{"compound": "ordered In0.25Al0.75Bi", "space_group": "No. 8", "system": "lattice parameters set to InAl3Sb4 values", "method": "r2SCAN+D4", "calculated band gap [eV]": 0.20}
{"compound": "Hf2OS", "space_group": "No. 194", "system": "lattice parameters set to Hf2CS values", "method": "SOGGA", "calculated band gap [eV]": 0.00}